1. M'-type yttrium tantalate: DFT (PBE) energy relative to the P-4m2 phase -253.3 meV atom⁻¹
2. wolframite-type scandium tantalate: DFT (PBEsol) energy relative to the P-4m2 phase -119.6 meV atom⁻¹
3. rhombohedral CdZnTe2 in R3m: Stillinger-Weber (force field) energy relative to the P-4m2 phase 4.91 meV atom⁻¹